cubic Al (Fm3̄m), (111) cleavage with H occupying interstitial sites on the fracture plane, 4.84 H per nm² or 1 per 3 primitive cells of the plane, neutral cell, cut between atomic planes 2.30 Å apart, with H in the crystal before cleaving / r²SCAN (remark: estimated from the stress that remains) / expansion normal to the sheet: 0.16 Å